DFT-PBEsol run on Al8Te4SeS3, neutral Al vacancy defect (site 3 of 4) in a sheet, 32-atom supercell (remark: doubtful) finished: work function = 4.82 eV
DFT-r2SCAN run on NbTi2Hf2N5 (010) (Imm2, orthorhombic), d_slab = 6.6 Å finished: work function = 2.42 eV